Computed values

Task: estimate the LDA (VWN) result for ε-SnCu$_3$ (space group Pmmn) (-0.8% biaxial strain in the (001) plane).
Answer: density of states within about 0.2 eV of the Fermi level 0.265 states/eV per atom

Task: estimate the r2SCAN result for Sr$_5$SSe$_4$ (space group I4/mmm) (at 4 GPa).
Answer: lattice constant a 4.299 Å, lattice constant c 30.38 Å, density 4.651 g/cm³, mean distance to the nearest neighbour 3.013 Å, shortest distance from S to its first shell of neighbours 2.972 Å and longest distance from S to its first shell of neighbours 3.040 Å

Q: What does HSE06 give for IrV (space group Cmcm)?
A: The formation energy is -0.69 eV per atom.

Q: What does rev-vdW-DF2 give for Ir$_2$PtSi$_4$ (space group R-3m) (at 3 GPa)?
A: The volume is 15.5 Å³ per atom.